According to HSE06 hybrid DFT, substitutional Au complexed with a H interstitial defect in c-Si (charge 0, spin 1, about Cs symmetry, nucleus: Si with 3 Si at 2.33 to 2.35 Å and 1 Au at 2.48 Å, 2.48 Å from the atom with the most spin, mean of 2 alike) (remark: the ground state is unsure) has a site spin magnetisation (Voronoi-cell integration) of 0.284 electrons, a s-projected spin magnetization within the atom's PAW sphere of 0.016 electrons, an integrated p spin density inside the atomic PAW sphere of 0.108 electrons and a d-orbital spin population in the atom's PAW sphere of 0.003 electrons.
At the r2SCAN on HSE06 geometries level, a B-for-C substitution complexed with an O interstitial defect in 4H-SiC (space group P6₃mc, hexagonal) (4H polytype, charge +2, spin 1/2, on the quasi-cubic site of C, about Cs symmetry, nucleus: C with 4 Si at 1.86 to 1.91 Å, 3.13 Å from the atom with the most spin, mean of 2 alike) shows a site spin magnetisation (Voronoi-cell integration) of 0.036 electrons.
At the DD-PBE0 on HSE06 geometries level, Ti on Si's site next to a vacancy of N in β-Si3N4 (space group P63/m) (charge -2, spin 1/2, on the N site with 3 Si at a mean 1.74 Å, about Cs symmetry, nucleus: Si with 3 N at 1.78 to 1.81 Å, 2.57 Å from the atom with the most spin, mean of 2 alike) shows a site spin magnetisation (Voronoi-cell integration) of 0.022 electrons.
At the DD-PBE0 on HSE06 geometries level, a Mo-for-Hf substitution in monoclinic HfO₂ (space group P2₁/c, monoclinic) (charge 0, spin 1, about C1 symmetry, nucleus: Mo with 7 O at 2.01 to 2.19 Å, part of the defect and with the most spin) shows a site spin magnetisation (Voronoi-cell integration) of 1.626 electrons.